DFT results

r2SCAN+rVV10 gives R-3m BaSiF6(11-20) on I-42d CuGaS2(101) an ideal work of separation (W_sep) of 0.249 J/m^2, a minimum interfacial distance of 2.06 Å and an interfacial dipole of -0.851 eV.
r2SCAN+rVV10 predicts that R3m RbIO3(11-20) with a P6/mmm MgB2(10-11) overlayer (remark: this method failed a lab check: work of separation) has an ideal work of separation (W_sep) of 3.15 J/m^2.
HSE06 + SOC gives Al0.4375Ga0.5625As0.1875Sb0.8125/GaAs0.375Sb0.625 on GaAs0.375Sb0.625(001) a CBM of GaAs0.375Sb0.625 relative to Al0.4375Ga0.5625As0.1875Sb0.8125 of -0.515 eV, a VBM of Al0.4375Ga0.5625As0.1875Sb0.8125 relative to GaAs0.375Sb0.625 of -0.0263 eV, a computed bandgap of Al0.4375Ga0.5625As0.1875Sb0.8125 of 1.16 eV and a computed bandgap of GaAs0.375Sb0.625 of 0.616 eV.
r2SCAN+rVV10 with HSE06 band edges predicts that the Fm-3m K2Te(110)/Fd-3m Ge(100) heterojunction, lattice match 4 has a VBM of K2Te relative to Ge of -1.57 eV and a CBM of K2Te relative to Ge of 0.545 eV.
r2SCAN+rVV10 with HSE06 band edges gives the I4_1/a SrWO4(001)/P-3m1 Rb2PtC2(10-10) heterojunction a VBM of SrWO4 relative to Rb2PtC2 of -5.74 eV and a CBM of SrWO4 relative to Rb2PtC2 of -1.27 eV.
r2SCAN+rVV10 with HSE06 band edges predicts that P63/mmc Zr2InN(0001) on R-3m BaSiF6(11-20) (remark: this method failed a lab check: a barrier's change between two metals on one substrate) has an Ec − EF at the interface of 2.90 eV and an EF − Ev at the interface of 7.42 eV.
r2SCAN+rVV10 gives Fm-3m CeO2(111) with an I4_1/a CaWO4(112) overlayer an ideal work of separation (W_sep) of 1.46 J/m^2, a minimum interfacial distance of 1.89 Å and an interfacial dipole of 1.19 eV.
r2SCAN+rVV10 predicts that Pnma MoO3(100) with a Cmcm La3TaO7(100) overlayer has an ideal work of separation (W_sep) of 0.594 J/m^2, a minimum interfacial distance of 2.75 Å and an interfacial dipole of -3.43 eV.
r2SCAN+rVV10 gives P4_2/mnm MgF2(100) with a R3c LiNbO3(11-20) overlayer an ideal work of separation (W_sep) of 2.03 J/m^2, a minimum interfacial distance of 1.84 Å and an interfacial dipole of -0.457 eV.
r2SCAN+rVV10 with HSE06 band edges predicts that Fm-3m CdF2(111) on Cmc21 Si2N2O(010) has a VBM of CdF2 relative to Si2N2O of -3.22 eV and a CBM of CdF2 relative to Si2N2O of -4.64 eV.
r2SCAN+rVV10 predicts that Fm-3m TiN(100) with a Pm-3m LaZn(100) overlayer has an ideal work of separation (W_sep) of 1.69 J/m^2, a minimum interfacial distance of 1.97 Å and a work function of LaZn minus that of TiN of 1.31 eV.
r2SCAN+rVV10 with HSE06 band edges gives P4_2/mnm IrO2(110) on top of F-43m YPtSb(110) (remark: this method failed a lab check: a barrier's change between two metals on one substrate) an Ec − EF at the interface of 0.530 eV and an EF − Ev at the interface of 0.112 eV.
r2SCAN+rVV10 gives a vertical Bi2Te2S/SnSe2 heterostructure of monolayers an E_bind of 13.5 meV/Å², a van der Waals gap of 3.58 Å and an interfacial dipole of -0.0668 eV.
r2SCAN+rVV10 gives P4_2/mnm SnO2(100) with an I4/mmm Cs2HgO2(001) overlayer an ideal work of separation (W_sep) of 0.389 J/m^2, a minimum interfacial distance of 3.18 Å and an interfacial dipole of -2.97 eV.
r2SCAN+rVV10 with HSE06 band edges predicts that the I4_1/a SrMoO4(112)/R-3m RbTmO2(10-14) heterojunction (remark: 4f levels left out) has a VBM of SrMoO4 relative to RbTmO2 of -1.57 eV and a CBM of SrMoO4 relative to RbTmO2 of -1.50 eV.
r2SCAN+rVV10 with HSE06 band edges predicts that P-3m1 Ta2C(10-10) on top of R-3c Ga2O3(10-11) (remark: this method failed a lab check: a barrier's change between two metals on one substrate) has an Ec − EF at the interface of 0.348 eV and an EF − Ev at the interface of 4.29 eV.